Q: What does DFT (PBEsol) give for the (010) surface plane of monoclinic Pd₂InSb (P2₁/c) (thickness t = 9.4 Å) (remark: doubtful: this method may have relaxed the cell to another structure than the given one)?
A: The DOS near EF (about ±0.2 eV) is 0.464 states/eV per atom.

Task: estimate the HSEsol result for the (110) surface of Zr4NbZn5 (P4/mmm) (7.1 Å film).
Answer: DOS near EF (about ±0.2 eV) 0.753 states/eV per atom